{"formula": "film of NiB (111) on Bi4O7 (110)", "xc": "r2SCAN+rVV10", "minimum atom–atom distance between film and substrate [angstrom]": 1.28, "interface dipole barrier [eV]": 1.45}